Q: What does PBEsol+D3 give for Ag4Ga4Se3S5 (P1) (remark: doubtful: it includes the strain energy of another functional's geometry)?
A: The enthalpy of mixing ΔH_mix from the Pna21 end members AgGaS2 and AgGaSe2 is 3.152 meV atom⁻¹.